amorphous indium gallium zinc oxide with an atomic ratio of In:Ga:Zn = 1:4:1, Ga atom (bonded to 4 O; 3.84 Å from the defect) at an O vacancy holding one H (charge +1; as H on metal; the missing O was bonded to 1 In, 2 Ga and 1 Zn; nearest metals Ga at 1.8 Å, Zn at 2.1 Å, Ga at 2.3 Å, In at 2.4 Å and Ga at 3.5 Å); r2SCAN meta-GGA (remark: such values missed their lab check; a learned potential made the glass; the sign means little, as η is near 1); NQCC C_Q for Ga-71: 18.8 MHz; η (EFG): 0.95
amorphous Ga-Zn mixed oxide with a molar Ga-to-Zn ratio of 1:1, Ga atom (bonded to 4 O; 3.00 Å from the defect) at an O vacancy (charge +2; the missing O was bonded to 2 Ga and 1 Zn; nearest metals Ga at 3.0 Å, Zn at 3.0 Å, Ga at 3.0 Å, Ga at 3.0 Å and Ga at 3.7 Å); r2SCAN meta-GGA (remark: such values missed their lab check; a learned potential made the glass; includes a lasting rearrangement of the glass); NQCC C_Q for Ga-71: -11.7 MHz; η (EFG): 0.85
amorphous In-Ga mixed oxide with a molar In-to-Ga ratio of 1:5, Ga atom (bonded to 5 O; 3.82 Å from the defect) at interstitial H (charge +1; as a hydroxyl; nearest metals Ga at 2.3 Å, Ga at 2.5 Å, In at 2.5 Å, Ga at 2.6 Å and Ga at 3.0 Å); LAK on r²SCAN geometries (remark: such values missed their lab check; a learned potential made the glass); NQCC C_Q for Ga-71: -11.9 MHz
amorphous Ga-Zn mixed oxide with a molar Ga-to-Zn ratio of 5:1, Ga atom (bonded to 4 O; 2.69 Å from the defect) at an O vacancy holding two H (charge +2; as one H on metal and a hydroxyl; the missing O was bonded to 3 Ga; nearest metals Ga at 1.8 Å, Ga at 2.0 Å, Ga at 2.2 Å, Ga at 3.1 Å and Zn at 3.6 Å); HSE06 on r²SCAN geometries (remark: such values missed their lab check; a learned potential made the glass); NQCC C_Q for Ga-71: 10.4 MHz
Ga<sub>2</sub>O<sub>3</sub> in the amorphous phase, Ga atom (bonded to 4 O; to 5 O without the defect; 2.33 Å from the defect) at an O vacancy (charge 0; the missing O was bonded to 3 Ga; nearest metals Ga at 1.4 Å, Ga at 1.7 Å, Ga at 2.3 Å, Ga at 3.0 Å and Ga at 3.6 Å); r2SCAN meta-GGA (remark: such values missed their lab check; a learned potential made the glass); NQCC C_Q for Ga-71: 14.1 MHz; η (EFG): 0.84
amorphous Ga-Zn mixed oxide with a molar Ga-to-Zn ratio of 2:1, Ga atom (bonded to 4 O; 3.05 Å from the defect) at an O vacancy (charge +2; the missing O was bonded to 2 Ga and 1 Zn; nearest metals Ga at 2.0 Å, Ga at 2.4 Å, Zn at 2.9 Å, Ga at 3.0 Å and Zn at 3.7 Å); HSE06 on r²SCAN geometries (remark: such values missed their lab check; a learned potential made the glass; includes a lasting rearrangement of the glass); NQCC C_Q for Ga-71: -15.1 MHz
amorphous In-Ga mixed oxide with a molar In-to-Ga ratio of 1:2, Ga atom (bonded to 5 O; to 6 O without the defect; 3.88 Å from the defect) at an O vacancy (charge +2; the missing O was bonded to 2 In and 1 Ga; nearest metals In at 1.6 Å, Ga at 2.6 Å, In at 2.6 Å, Ga at 3.1 Å and Ga at 3.6 Å); HSE06 on r²SCAN geometries (remark: such values missed their lab check; a learned potential made the glass; includes a lasting rearrangement of the glass); NQCC C_Q for Ga-71: 10.2 MHz
amorphous In-Ga mixed oxide with a molar In-to-Ga ratio of 1:1, Ga atom (bonded to 5 O at 1.89 to 2.15 Å), quenched sample no. 8, free of defects; HSE06 on r²SCAN geometries (remark: such values missed their lab check; a learned potential made the glass; the sign means little, as η is near 1); NQCC C_Q for Ga-71: 15.8 MHz